First-principles data

Q: What does finite-field PBEsol give for those unreacted N-H bonds that were held in place (10 per cell) around the step N-H* + Hf(NEtMe)4 → N-Hf(NEtMe)3* + HNEtMe on (101)-oriented alpha-cristobalite SiO<sub>2</sub> with 4.9 surface NH<sub>2</sub> sites per nm² (1.6 nm² surface cell) (remark: not checked against measurements; one of several forms of this termination; the product may have lower forms; each bond is taken as a local mode)?
A: The summed infrared intensity of their stretches (after the step, field normal to the surface) is 38 km/mol.